Formula; Symmetry; Functional; Theoretical electronic band gap [eV]
MoNbTi2S8; Pmm2; optB88-vdW; 0.00